Simulation summary

Within HSE06 on r2SCAN geometries, a Ga atom (bonded to 5 O at 1.87 to 2.13 Å) (the lower in coupling of 2 such) in InGaZnO4 (amorphous, quench rate = 3 K/ps) (melt-quench model no. 3, without defects) (remark: such values missed their lab check; a learned potential made the glass) is found to have a ⁷¹Ga quadrupole coupling C_Q (eQV_zz/h) of -16.2 MHz.